Computed values

Formula & System & Functional & Remark & Isotropic part of the ²⁹Si hyperfine tensor [MHz] & A$_{dip}$(²⁹Si) (A∥ = A$_{iso}$ + 2A_dip) [MHz] \\
\hline
zinc-blende SiGe & defect pair of Sn replacing Ge and a vacant Si site, an ordered alloy, charge 0, spin 1, about C3v symmetry, nucleus: Si with 4 Ge at 2.40 Å, 5.99 Å from the atom with the most spin, mean of 6 alike & PBEsol on HSE06 geometries & the ground state is unsure; probably depends on the cell's size; the isotropic part lacks core polarization & -1.17 & -0.88 \\